First-principles data

Crystal, Space group, System, Method, Remark, Result
Q³ α-cristobalite SiO2(101) surface (4.9 SiOH nm⁻²), -, "band of the Hf-O stretch of OH bonded to Hf and O (mixed with the skeletal bend at O bonded to Hf and O; one mode per cell) at the reacting site after the step O-HfCl3* + H2O2 → O-HfCl2(OOH)* + HCl (earlier: HfCl4 binds at O-H and loses Cl as HCl), slab model with a cell area of 1.6 nm²", HSE06-D3(BJ), "not checked against measurements; the product may have lower forms; less sure, as it couples to atoms that were held", per-cell infrared absorption intensity for light polarized normal to the surface 0.8 km/mol
GaN (gallium mononitride), -, "Mg_{Ga}-Si_{Ga}, charge 0, C1 symmetry, local vibrational mode: the 2nd highest of 9, mainly a stretch of N-Si", r2SCAN, may lie within the host's longitudinal optical band, normalized kinetic energy distribution (KED) weight in the mode for a neighboring N atom 1.78 Å away from the defect's Si 0.58; fraction of the mode's kinetic energy localized on the defect's Si atom 0.15; kinetic energy distribution (KED) fraction for the more strongly contributing of 2 N atoms located 1.79 Å from the defect Si 0.02; proportion of the vibrational mode's kinetic energy carried by an N neighbour 1.79 Å away from the Si of the defect (lesser share of 2 such neighbours) 0.02
diffusion of the interstitial C along the coincidence interface of C54 TiSi2(001) with Ti-terminated TiN(111), -, "lattice-matched with 7:19 surface cells at a relative rotation of 4.2°, TiN lattice strained -3.1% and -3.6%, lattice parameters ordered a < b < c", RPBE, the same calculation in r2SCAN missed its lab check; an idealized interface; the host has moments that may be an artifact; not relaxed in its magnetic state; the interface was relaxed in a higher electronic state, segregation energy relative to the same defect in bulk TiSi2 (negative = favourable) -2.33 eV
gas-phase reaction Al(C2H5)Cl2 + HCl → AlCl3 + C2H6, -, -, PW6B95-D3(BJ)//ωB97X-D3(BJ), -, molar reaction enthalpy ΔrH at T = 298 K -148.0 kJ mol⁻¹
Al(C2H5)F(ads) → Al(C2H5)(ads) + F(ads) on Ni2Al3(10-11), -, -, non-spin-polarized r2SCAN+rVV10//rev-vdW-DF2, the same calculation in rev-vdW-DF2 missed its lab check; these minima needn't be the lowest, "Ea,fwd (from the adjacent pre-TS minimum) 0.204 eV; transition-state energy relative to the local minimum just after it on the reaction path 0.017 eV"
β-PbF2(111) slab, -, "ligand transfer F* + SiCl2(CH3)2 → Cl* + SiFCl(CH3)2, which hands Cl to a top Pb atom (originally bonded to 7 F), in-plane supercell area: 1.35 nm2", HSE06-D3(BJ)//r2SCAN+rVV10, r2SCAN+rVV10 missed its lab check on barriers; a barrierless path may exist; a lower path may exist, "forward activation energy, relative to the initial state (IS) 0.26 eV; ETS relative to the separated reactants -0.26 eV"
aqueous cleavage of the Si-N bond of Si(SiH3)3-NHSiH3 (a cluster model of silicon-rich nitride) by F⁻, -, "3 added explicit waters, c(etchant) = 1 mol/L, along the associative path", LC-ωPBE-D3(BJ)/SMD//B3LYP-D4, this method missed its lab check, "ΔG of the reactant complex vs. separated reactants (25 °C) 35.7 kJ mol⁻¹; ΔG_TS1 relative to the sum of the isolated reactants (Si–F bond making, T = 25 °C) 64.0 kJ mol⁻¹; ΔG for forming the first intermediate, an adduct, from the separate reactants at 25 °C 53.2 kJ mol⁻¹; ΔG(separated reactants → TS2) at 25 °C (H transfer) 75.9 kJ mol⁻¹; ΔG(separated reactants → adduct Int2) at 25 °C 74.2 kJ mol⁻¹"
Ruddlesden-Popper Sr3Ti2O7, -, "(001) film at +1% biaxial strain, space group I4/mmm, the ideal Ruddlesden-Popper cell's axes a ≤ b", LDA, the same calculation in r2SCAN+rVV10 missed its lab check; functionals disagree on whether it's polar; its symmetry isn't settled; r2SCAN+rVV10 missed a lab check of how strain shifts anatase's soft mode, "soft-mode share of the a-axis lattice permittivity 0.93; soft-mode fraction of the ionic dielectric tensor component ε_ion,bb 0.93"
4H-SiC, P63mc, "P on C's site next to interstitial C, on the hexagonal site of C, net spin 0 μB at charge +3 and 1 μB at charge +2, in a metastable form at charge +2", DD-r2SCAN, it has rearranged away from the named sites; the pair isn't bound at some charges; such values missed their lab check, free-to-bound emission linewidth at 0 K (electron capture in charge state +3) 0.38 eV; emission FWHM at 0 K for hole capture in charge state +2 0.53 eV
shorted capacitor of tetragonal (P42/nmc) HfO2 (100) between O-ended IrO2(100) electrodes, -, "8 cation planes thick, clamped to the polar phase's lattice, pseudocubic indices, fourfold axis in the plane along the polar phase's long axis, rutile IrO2 strained to fit the film, abrupt single-domain model, at the narrower of its two interfaces", r2SCAN+rVV10, "not checked against measurements; the electrode is strained by up to 5.1%; the film didn't stay uniform, so its phase and any polarization are only the starting ones; an electrode reconstructed; the film reconstructed here", surface density of contacts between the film's O and the electrode's Ir 8.9 per nm²; smallest interatomic separation between film-side O and electrode-side Ir 1.95 Å; interatomic distance averaged over O(film)···Ir(electrode) contacts 2.01 Å; surface density of contacts between the film's Hf and the electrode's O 10.2 per nm²; smallest interatomic separation between film-side Hf and electrode-side O 2.02 Å; interatomic distance averaged over Hf(film)···O(electrode) contacts 2.15 Å
the reaction NbBr5* → NbBr4* + Br* on Si-terminated NbSi2(10-12) precovered with 6.5 Br per nm², -, 1.53 nm² cell, harmonic transition-state theory on RPBE//rev-vdW-DF2, "the surface itself rearranges; the barrier may be far too high, as the top wasn't joined to the reactant; any barrier to entering the layer is left out; no saddle, as the path falls straight to the products; may be too fast, as any rise to the separated fragments isn't counted", "log10 of the reactive uptake coefficient at 300 °C, excluding site blocking by the layer -14.9"
hexagonal lanthanum sesquioxide, -, "Au_{i}, in the lowest-energy configuration along its migration path", r2SCAN, a rival form or path lies close; not checked against measurements, "P_min (q = +1, EF at VBM), lowest principal value of the elastic dipole tensor Pij (P > 0 for expansion) 12.6 eV; second-largest principal value of the elastic dipole tensor Pij at q = +1 with the Fermi level at the valence band edge (positive sign for expansion) 14.4 eV; elastic dipole tensor, max. principal value (q = +1, EF at VBM, > 0 for expansion) 31.0 eV"
amorphous indium-zinc oxide (1:2 In:Zn), -, "O atom (bonded to 1 In and 3 Zn; 3.22 Å from the defect) at interstitial H (charge -1; as H on metal; nearest metals Zn at 1.6 Å, Zn at 1.7 Å, In at 2.8 Å, Zn at 2.8 Å and Zn at 3.3 Å)", r2SCAN, such values missed their lab check; a learned potential made the glass; usually not the lowest form at this charge, electric quadrupole coupling constant C_Q of the O-17 nucleus 2.80 MHz; EFG asymmetry parameter η 0.83
decomposition of SiH2I2* to SiHI2* + H* over Co/Si-terminated CoSi(100) in the presence of preadsorbed atomic iodine (5.1 atoms/nm²), -, periodic surface cell of 1.17 square nanometres, rev-vdW-DF2, "this method missed its lab check on clean surfaces' barriers; it may split as it lands; the layer rearranges into a higher form than its reference, and a lower one may exist; the search may have missed a lower arrangement of the layer", activation energy from the adsorbed reactant 0.33 eV
amorphous 1:3:6 indium-gallium-zinc oxide, -, "Zn atom (bonded to 4 O; 2.48 Å from the defect) at interstitial H (charge -1; as H on metal; nearest metals Zn at 1.7 Å, Ga at 1.7 Å, Zn at 2.5 Å, Zn at 2.9 Å and Zn at 3.1 Å)", r2SCAN, "not checked against measurements; a learned potential made the glass; usually not the lowest form at this charge; without the cell's charged background, about 0.2 eV higher per unit of positive charge; with the core hole its sign may differ", initial-state contribution to the Zn 1s binding energy shift from the average over Zn atoms in the defect-free film -0.03 eV; initial-state zinc 1s core-electron binding energy minus that of the same atom without the defect 0.04 eV
Ta at the Σ7 (321)[-111] symmetric tilt grain boundary in fcc Rh, -, "substituting for Rh, 3.7 solute atoms per nm²", LAK + Landauer transport, the same calculation in r2SCAN missed its lab check on pure metals' clean boundaries; may not be converged, increase in resistance-area product over the clean boundary 0.132 fΩ m²; resistance-area product 0.627 fΩ m²; mean electron reflectance 59.3 %; Landauer conductance per unit area 0.9464 ×10¹⁵ S/m²
"initially bare Ru(10-10), then modified (added O: 13.1 per nm²)", -, "recoil ejection of RuO from the surface, kick along the outward normal to the group RuO as a whole with ligands that it shared with its neighbours, which has 8 Ru-Ru, 2 Ru-O and 2 O-Ru bonds to the surface and whose Ru lies 1.59 Å below the highest atom, 0.92 nm² cell at 0 K", r2SCAN, this method missed its lab check on differences between elements' cohesive energies, unrelaxed removal energy of neutral RuO (all atoms fixed) 9.17 eV
ordered Hf0.5Zr0.5O2, No. 7, "W_{Hf}-V_{O}, polar orthorhombic phase, Hf and Zr in alternate (001) planes, charge 0, spin 1, on the O site with 2 Hf and 2 Zr at a mean 2.19 Å, about C1 symmetry, nucleus: Zr with 6 O at 2.04 to 2.36 Å, 3.3 Å from the atom with the most spin", r2SCAN on HSE06 geometries, hardly checked against measurements for such a metal; the isotropic part is numerically unsure by about 3 MHz; the isotropic part lacks core polarization; in a test radical the isotropic part was over 25% off the all-electron value, isotropic hyperfine parameter a for zirconium-91 6.64 MHz
N on O's site near the interface of SiO2 on the polar faces of Al0.25Ga0.75N, -, "2.2 Å into the amorphous SiO2 from interface 1, the metal face, (0001), of Al0.25Ga0.75N against SiO2, at a site bonded to 2 Si", HSE06, one site in one model, "total spin magnetisation in charge state 0 1 μB; shortest bond length of the N atom, to Si, charge state 0 1.747 Å; IAO-based partial atomic charge on N at total charge 0 -0.78 e; maximum on-site spin moment from Hirshfeld partitioning, on N, charge state 0 0.77 μB"
reactant adduct of the vapor-phase abstraction step NbI5 + SiCl3 → NbI4 + SiCl3I, -, doublet state, ωB97X-D3(BJ), -, molar entropy at 298 K and 1 bar referenced to the isolated reactants -155.6 J/(mol K); Hirshfeld partial charge summed over the first reactant's atoms 0.12 e; total spin population on the atoms of the first reactant 0.13
Al2O3/Al0.25Ga0.75N(0001) interface with a nearby nitrogen vacancy, -, "Al2O3/Al0.25Ga0.75N interface 1, gallium-polar (0001) orientation of the Al0.25Ga0.75N, 1.5 Å into the Al0.25Ga0.75N", HISS, one site in one model; the defect moves or rebonds away from this site; the same calculation in HSE06 missed its lab check, +1/-1 trap level above the Al0.25Ga0.75N valence band edge 4.33 eV
amorphous 3:2:1 indium-gallium-zinc oxide, -, "In atom (neighbours O at 2.16, 2.20, 2.23, 2.27 and 2.29 Å; H at 1.84 Å; nearest metal Ga at 3.13 Å; 1.84 Å from the defect) at interstitial H (charge -1; as H on metal; nearest metals In at 1.8 Å, In at 1.9 Å, Ga at 2.9 Å, Ga at 3.0 Å and Ga at 3.1 Å)", r2SCAN, "not checked against measurements; a learned potential made the glass; usually not the lowest form at this charge; includes a lasting rearrangement of the glass; without the cell's charged background, about 0.2 eV higher per unit of positive charge; with the core hole its sign may differ", initial-state contribution to the In 1s binding energy shift from the average over In atoms in the defect-free film 0.41 eV; initial-state indium 1s core-electron binding energy minus that of the same atom without the defect 0.07 eV
non-crystalline Al2O3 layer over a non-crystalline In3GaZn2O8 underlayer, -, Zn atom (bonded to 3 O at 1.99 to 2.12 Å and 1 Zn at 2.48 Å; 2.0 Å from the defect's centre; 7.3 Å into the amorphous In3GaZn2O8 from the other interface) at an O vacancy (charge 0; 6.8 Å into the amorphous In3GaZn2O8 from the interface) in a stack, r2SCAN ΔSCF on HSE06 geometries, atoms' shifts narrowly missed their lab check; one small model of the interface; includes a wider rearrangement of the stack; atoms move off their sites, change in the same atom's Zn 2p binding energy on introducing the defect -0.58 eV
AlN (aluminium nitride), -, "Y_{Al}-Y_{Al}, charge -1, spin 1/2, about Cs symmetry, nucleus: Al with 4 N at 1.79 to 1.92 Å, 3.28 Å from the atom with the most spin", HSE06, the isotropic part lacks core polarization, isotropic component of the aluminum-27 hyperfine interaction 10.7 MHz; b(²⁷Al) = (A∥ − A_iso)/2 0.47 MHz